Calculated properties

Compound  Case  Method  Shortest bond from adsorbate C to surface O [Å]
benzene adsorbed on bare RuO2(110)  coverage 0.85 per nm², intact  rev-vdW-DF2  1.45